Simulation summary

When a surface Co atom (bonded to H and 9 Co; level with the adsorbate-free surface's top heavy atom; one of 2 alike) beside reacted BuSH (split into C4H9S (on Co) and H (on Co)) on bare Co(0001) (coverage 1.19 per nm²) is calculated with PBEsol ΔSCF on r2SCAN+rVV10 geometries (remark: its lab check passed, but had no case like this; its calibration, in a metal, may not carry over; other products may be lower; about the mean of a spin-split line), the Co 2p3/2 binding energy (referenced to the Fermi level, calibrated to one measured line) is 778.22 eV. We ran DFT (r2SCAN) on a palladium dopant on a silicon site in α-quartz SiO2 in P3221 and found that its d_min(Pd–O), q = -3 is 2.06 Å, its off-center distance of the Pd dopant, charge state -3 is 0.59 Å, its d_min(Pd–O), q = -4 is 2.07 Å and its off-center distance of the Pd dopant, charge state -4 is 0.91 Å. We ran rev-vdW-DF2 on r2SCAN+rVV10 geometries on one H2O molecule on free-standing monolayer 1H-WSe2 with two Se vacancies, one in each face and as close as they can be (remark: r2SCAN+rVV10 missed its lab check on the few such cases measured; one such state, which may not be the lowest) and found that its energy relative to the free gas (dissociated and chemisorbed) is -2.17 eV. We ran r2SCAN + Boltzmann transport with a constant mean free path on TaSn2 in Fddd (r2SCAN structure, axes a < b < c) (remark: this method missed its lab check; the bands' parts of the mean Hall coefficient nearly cancel, so unequal scattering could change even its sign) and found that its initial slope dρ_H/dB of the ordinary Hall resistivity for B ∥ a at 295 K (negative if electron-like) is -3.95 ×10⁻¹⁰ m³/C, its ordinary R_H (B ∥ b, B → 0, 295 K) is -0.190 ×10⁻¹⁰ m³/C, its low-field ordinary Hall coeff. (295 K, B ∥ c, n-type negative) is 1.49 ×10⁻¹⁰ m³/C and its orientationally averaged weak-field ordinary Hall coefficient at 295 K is -0.884 ×10⁻¹⁰ m³/C. We ran RPBE//rev-vdW-DF2 on the reaction of adsorbed NH with adsorbed O to form adsorbed OH and adsorbed N on Ni-terminated δ-Ni2Si(100) (unit cell with b < a < c) and found that its activation energy relative to the separately adsorbed reactants is 0.85 eV. When the reaction In-O + H2O → In-OH + H-O of one molecule with one In-O bond in In2O3 glass (at one 2.23 Å bond picked as typical, with the attacked In bonded to 6 O, and the leaving O to 4 In at angles of 101°, 103° and 114° to the bond) is calculated with r2SCAN on r2SCAN+rVV10 geometries (remark: not checked against measurements; a learned potential made the glass; other bonds change too; the search is unsure in glasses with a metal; includes a lasting rearrangement of the glass), the insertion energy of the intact molecule from the gas phase to a site beside the bond in the empty glass is 0.18 eV. We ran PBE0-D3(BJ)//ωB97X-D3(BJ) on gaseous ZrH(NHMe)3 (name: hydridotris(methylamido)zirconium) (remark: not checked against measurements; the ion is at best metastable) and found that its adiabatic electron affinity EA_ad is -0.20 eV and its VDE (anion) is 0.30 eV. We ran DFT (r2SCAN) on a vacancy of Se next to interstitial H in zinc-blende ZnSe in F-43m (charge +1, C2v symmetry, local vibrational mode: the 3rd highest of 3, a bend or wag of H across its bonds to Zn and Zn) and found that its mode frequency (harmonic) is 620 cm⁻¹, its harmonic wavenumber for a supercell of 64 lattice sites with single-k-point sampling is 629 cm⁻¹ and its harmonic wavenumber with deuterium substituted for the hydrogen atom of the defect is 441 cm⁻¹. When a single As-for-Mo substitution 4.6 Å deep in the Mo/Si-terminated (110) slab of tetragonal MoSi2 is calculated with RPBE on rescaled rev-vdW-DF2 geometries (remark: the same calculation in rev-vdW-DF2 missed its lab check on pure metals), the E_form(As_Mo) with respect to AsH3(g) − 3/2 H2(g) and solid Mo is 4.71 eV. We ran rev-vdW-DF2 on a 5-layer stack of GaSe in AbbA CaaC AbbA CaaC AbbA stacking (sites lettered from the bottom, anions in capitals) (remark: not checked against measurements) and found that its vertical distance between the adjacent surface atomic planes of layers 1 and 2, counted from the bottom is 3.220 Å, its vertical distance between the adjacent surface atomic planes of layers 2 and 3, counted from the bottom is 3.213 Å, its vertical distance between the adjacent surface atomic planes of layers 3 and 4, counted from the bottom is 3.213 Å and its vertical distance between the adjacent surface atomic planes of layers 4 and 5, counted from the bottom is 3.220 Å. When a C atom (in C2H6N; bonded to 3 H and N; one of 2 alike) of the adsorbed product of the step SiMe3(NMe2) → SiMe3* + NMe2* on bare anatase TiO2(101) (coverage 0.86 per nm²) is calculated with HSE06 ΔSCF on r2SCAN+rVV10 geometries (remark: not checked against measurements; the product may have lower forms), the C 1s core-level shift relative to C bonded to 3 H and one N in gas-phase SiMe3(NMe2) is -0.61 eV. We ran rev-vdW-DF2 on an ordered monolayer of the phosphonic acid C10H6F17O3P (R-PO(OH)2 → RPO3H* + ½ H2, R = 1H,1H,2H,2H-perfluorodecyl) on clean copper (100) surface (2.63 molecules per nm², 1 per cell) (remark: this kind of calculation missed its lab check; such tilts were far too large) and found that its polar angle of the tail axis measured from the substrate normal is 52 deg. When one Na atom on freestanding single-layer h-BN with an isolated B monovacancy (at the transition state for passing through) is calculated with r2SCAN+rVV10, the distortion energy of the sheet is 1.16 eV. We ran HSE06 on r2SCAN geometries on an H atom (neighbours Zn at 1.68 Å (which has 3 O), Zn at 1.83 Å (4 O); nearest O at 2.45 and 2.61 Å) at interstitial H (charge 0; as H on metal; nearest metals Zn at 1.7 Å, Zn at 1.8 Å, Zn at 3.0 Å, Zn at 3.1 Å and Zn at 3.3 Å) in Ga-Zn-O in the amorphous phase (Ga:Zn at. ratio 1:5) (remark: a learned potential made the glass; this form is never the stable one in HSE06) and found that its isotropic part of the ¹H hyperfine tensor is 650 MHz, its principal ¹H hyperfine coupling constant of least magnitude is 648 MHz, its middle eigenvalue of the ¹H hyperfine matrix (ordered by magnitude) is 649 MHz and its ¹H HFCC (largest-magnitude principal component) is 651 MHz. We ran r2SCAN-D4//ωB97X-D3(BJ) on the gas-phase dissociative electron attachment e⁻ + CH2OMe → OCH3 + CH2⁻ (parent molecule: methoxymethyl radical) (remark: not checked against measurements) and found that its thermochemical reaction threshold ΔE(0 K) is 3.37 eV. When an isolated neutral N–W atom pair (lowest electronic state found) is calculated with scalar-relativistic r2SCAN, the splitting between the two lowest-energy electron configurations found (R = 1.5 Å) is 0.72 eV. When a silver dopant on a gallium site in monoclinic Ga2O3 (on the Ga site with 6 O neighbours at a mean 2.00 Å, net spin 0 μB at charge +2 and 1 μB at charge +1) is calculated with HISS, the offset ΔQ of the potential energy curve minima for charge states +2 and +1 is 2.15 amu^½ Å and the peak atomic displacement for the +2/+1 charge-state pair is 0.23 Å. We ran r2SCAN+rVV10 on the reaction SiH3Cl(g) → SiH2Cl* + H* (dissociative adsorption) at two neighbouring atoms of a step's edge (bare Si and bare Si) on otherwise H-terminated Si(001)-(2×1) with nonrebonded SB steps (4.73 nm² cell) and found that its product-state bond length of the newly formed Si–Si bond is 2.34 Å and its new H-Si bond length in the product is 1.49 Å. When an O atom (bonded to 2 In and 1 Ga at 1.86 to 2.17 Å) in In-Ga-O in the amorphous phase (In:Ga at. ratio 1:2) (defect-free, quenched sample 1) is calculated with LAK on r2SCAN geometries (remark: such values missed their lab check; a learned potential made the glass), the oxygen-17 quadrupolar coupling C_Q is 4.53 MHz. When the gas-phase reaction Si(CH3)2(N(CH3)2)2 + SiH3NHSiH3 → Si(CH3)2(N(CH3)2)(N(SiH3)2) + HN(CH3)2 (second reactant: a molecular model of an imide bridge; surface modeled: silicon nitride) is calculated with ωB97M-V//ωB97X-D3(BJ), the Eckart transmission coefficient for the highest-energy transition state at 100 °C is 1, the Eckart transmission coefficient for the highest-energy transition state at 200 °C is 1, the Eckart transmission coefficient for the highest-energy transition state at 300 °C is 1 and the Eckart transmission coefficient for the highest-energy transition state at 400 °C is 1. We ran PBE0-D3(BJ)//ωB97X-D3(BJ) on the gas-phase dissociative electron attachment e⁻ + W(CO)3 → W(CO)2⁻ + CO (remark: not checked against measurements) and found that its thermochemical reaction threshold ΔE(0 K) is 1.38 eV. When a free-standing (101) film of 6 cation layers cut from polar orthorhombic (Pca21) Hf0.5Zr0.5O2 (polar axis c, Hf and Zr in alternate planes, bare) is calculated with PBEsol on r2SCAN+rVV10 geometries (remark: not checked against measurements), the energy of the uncleaved crystal above the bulk monoclinic phase (space group P21/c) is 55.2 meV per cation and the difference in vacuum energy level, positively poled face minus negatively poled face is -0.80 eV. When W on Al's site in alpha-Al2O3 in R-3c (neutral, 3 unpaired electrons, 1e20 defects/cm³) is calculated with r2SCAN + T-matrix and Boltzmann transport (remark: this method missed its lab check; leaves out scattering by the defect's spin or reorientation), the average defect scattering rate of 2 THz phonons from the force-constant difference alone is 0.47 ns⁻¹, the average defect scattering rate of 3 THz phonons from the force-constant difference alone is 2.5 ns⁻¹, the average defect scattering rate of 4 THz phonons from the force-constant difference alone is 8.0 ns⁻¹, the average defect scattering rate of 6 THz phonons from the force-constant difference alone is 39 ns⁻¹, the average defect scattering rate of 8 THz phonons from the force-constant difference alone is 63 ns⁻¹ and the average defect scattering rate of 12 THz phonons from the force-constant difference alone is 110 ns⁻¹. When the reaction Si-N + H2O → Si-OH + H-N of one molecule with one Si-N bond in hydrogenated amorphous silicon carbonitride (a-SiCN:H, 21 at.% H, Si46N32C26H28 cell) (at one 1.79 Å bond picked as typical, with the attacked Si bonded to 4 N, and the leaving N to 3 Si at angles of 115° and 124° to the bond) is calculated with transition-state theory on r2SCAN+rVV10 (remark: not checked against measurements; the glass is a bond-switching model; other bonds change too; this glass's gap and easiest reactions may be those of defects; may be several orders of magnitude too high; no tunnelling or back reaction), the lg r at 25 °C (reaction frequency r per bond in s⁻¹, gas uptake equilibrated at 1 bar) is -25.9. We ran B2GP-PLYP-D3(BJ)//ωB97X-D3(BJ) on the F-loss channel forming SiClI2⁻ in DEA to gaseous SiFClI2 (remark: not checked against measurements) and found that its thermochemical reaction threshold ΔE(0 K) is 3.12 eV. When the gas-phase reaction HfEtCl3 → HfCl3 + Et is calculated with a collision-limit estimate on CCSD(T)//PBE0-D3(BJ) (remark: not checked against measurements), the upper limit of log10 k∞ (k∞ in s⁻¹) at 200 °C is -14.4, the upper limit of log10 k∞ (k∞ in s⁻¹) at 300 °C is -8.6 and the upper limit of log10 k∞ (k∞ in s⁻¹) at 400 °C is -4.5. We ran DFT (r2SCAN) on wurtzite AlN with B on 4.17% of the cation sites (stress-free, one quasi-random Al46B2N48 cell, uniform polarization reversal through the layered hexagonal structure) (remark: the same calculation in r2SCAN+rVV10 missed its lab check; real films switch at far lower fields) and found that its intrinsic switching field from the maximum slope of the energy path, forward is 34.0 MV/cm and its E_c (intrinsic, max. path slope, backward) is 34.0 MV/cm. When an In atom (neighbours O at 2.11, 2.12, 2.15, 2.21, 2.25 and 2.39 Å; nearest metal Zn at 2.93 Å; 5.15 Å from the defect) at an O vacancy (charge +1; the missing O was bonded to 1 In, 1 Ga and 2 Zn; nearest metals Ga at 1.8 Å, Zn at 2.2 Å, Zn at 2.3 Å, In at 2.5 Å and Zn at 3.5 Å) in amorphous oxide with a metal composition of In:Ga:Zn = 2:1:3 is calculated with DFT (r2SCAN) (remark: a learned potential made the glass; this form is never the stable one in HSE06), the atomic s spin population ρ_s in the PAW sphere is 0.002 electrons, the on-site p spin magnetisation within the PAW radius is 0.001 electrons and the local d spin magnetization in the PAW sphere is 0.001 electrons. When γ-MoC in P-6m2 (r2SCAN structure) is calculated with LAK + Boltzmann transport with a constant mean free path (remark: the same calculation in r2SCAN missed its lab check), the apparent charge-carrier density from the modulus of the mean Hall constant at 295 K is 1.25 ×10²² cm⁻³ and the Hall mobility per nm of mean free path at 295 K is 2.75 cm²/(V s). When BaCuBi in P63/mmc (r2SCAN structure) is calculated with DFT (r2SCAN) (remark: without dispersion, so weakly bound layers or chains may lie too far apart; its Fermi surface is small, so slight doping could change this greatly; it has a gap, or nearly one, in some functional, so may be no metal), the average carrier speed at the Fermi level is 3.17 ×10⁵ m/s. When the reaction MoO2(NH3)* → MoO(NH2)(OH)* on Mo/N-terminated β-Mo2N(001) is calculated with RPBE//rev-vdW-DF2 (remark: this method puts whole depositions too far uphill), the reaction energy relative to isolated adsorbed species, without coadsorbate interactions is 0.52 eV. We ran PBEsol ΔSCF on r2SCAN+rVV10 geometries on a C atom (in C2H6Al; bonded to 3 H and Al, and to W of the surface) of reacted AlMe2Cl (split into C2H6Al (on W) and Cl (on W)) on bare W(110) surface (coverage 0.88 per nm²) (remark: its lab check passed, but had no case like this; other products may be lower) and found that its C 1s binding energy (referenced to the Fermi level, calibrated to one measured line) is 283.50 eV.